Simulation summary

Crystal	Space group	Case	experiment	Method	Remark	Work function [eV]
NiFe	-	(101) slab, about 10 Å thick ({111} on the underlying cubic axes), with Ru for the outermost Fe	-	DFT (PBE)	-	5.18
MoPt2-type VPt$_{2}$ (010)	Immm, No. 71	9.4 Å film	-	DFT (PBE)	-	4.43
rock-salt ZrN (001)	-	13.7 Å film	ZrN (Fm-3m): work function 3.9 eV	PW91	-	2.02
RuFe2Ni	P4/mmm	(110) surface, 8.4 Å film	-	r2SCAN meta-GGA	-	4.78
Ag2Cd	Immm	(001) surface, 18.0 Å film	-	DFT (PBE)	-	4.05
ZrGa3	I4/mmm	(100) surface, 5.8 Å film	-	DFT (PBEsol)	-	4.16
hcp Ti (0001)	-	6.9 Å film	work function 4.45 eV (hcp, (0001) face)	DFT (PBE)	-	4.49
IrO$_{2}$	-	neutral Ir vacancy (V$_{\mathrm{Ir}}$) in a sheet, 36-atom cell	-	DFT (PBEsol)	-	6.46
α-WSi$_{2}$ (110)	-	13.6 Å film	WSi2 (I4/mmm): work function 4.7 eV (300 K)	DFT (PBE)	-	4.31
Co$_{3}$Si (0001)	P6$_{3}$/mmc, No. 194	5.9 Å film	-	DFT (PBEsol)	-	5.06
ordered Sc$_{0.8}$In$_{0.2}$N (100)	C2/m, No. 12	4.6 Å film	-	r²SCAN+D3(BJ)	-	3.73
Cd (001)	I4/mmm, No. 139	13.1 Å film	Cd (P63/mmc): work function 4.22 eV (polycrystal or average over low-index faces)	r2SCAN meta-GGA	-	3.83
Zr$_{2}$N (100)	P4$_{2}$/mnm, No. 136	5.4 Å film	-	DFT (PBEsol)	-	3.46
ordered GeS$_{1.5}$Se$_{0.5}$	-	P replacing S (P$_{\mathrm{S}}$) (site 1 of 3) in a sheet, 8.33% P	-	DFT (PBE)	doubtful	5.87
ordered Zr$_{0.5}$Ti$_{0.5}$Si (010)	Pmn2$_{1}$, No. 31	6.8 Å film	-	DFT (PBE)	-	2.70
RhMnS4	P21/c	(010) surface, 5.5 Å film	-	vdW-DF-C09	-	4.94
TaNbCS$_{2}$	-	2D slab	-	DFT (PBEsol)	-	5.60
Hf$_{2}$PtCu	-	(110) slab, about 9 Å thick, with Mn for the outermost Cu	-	r2SCAN meta-GGA	-	3.93
TaNbC2	P-6m2	(11-20) surface, 6.1 Å film	-	PW91	-	3.82
Ru$_{5}$Rh (100)	C2/m, No. 12	19.6 Å film	-	r2SCAN meta-GGA	-	5.17
KFe$_{2}$As$_{2}$ (101)	I4/mmm, No. 139	7.2 Å film	-	r2SCAN meta-GGA	doubtful	3.86
orthorhombic NiGe	Pnma	(010) surface, 6.9 Å film	-	DFT (PBEsol)	-	4.68
WMoO$_{5}$ (010)	Amm2, No. 38	5.6 Å film	-	vdW-DF2	-	3.82
HfZr$_{2}$NbN$_{4}$ (11-20)	P-6m2, No. 187	7.7 Å film	-	DFT (PBEsol)	-	3.93
MnCo$_{2}$Ni (110)	Pmm2, No. 25	6.1 Å film	-	r²SCAN+rVV10	-	4.82
Nb2S2TeSe	-	sheet	-	DFT (PBEsol)	-	5.55
RuMnO4	Cmmm	(010) surface, 12.8 Å film	-	DFT (PBE)	doubtful	6.04
NbC	-	(001) slab, about 9 Å thick, with Mo for the outermost Nb	-	PW91	-	4.19
Mn2SbPSe6	R3	sheet, 1 layer	-	DFT-LDA	-	5.17
ZrGeSb (100)	P4/nmm, No. 129	9.5 Å film	-	WC	-	4.12
rutile OsO$_{2}$ (001)	-	11.2 Å film	-	PW91	-	3.92
FeRh$_{2}$Ni (11-20)	P-6m2, No. 187	6.5 Å film	-	DFT (PBEsol)	doubtful	4.64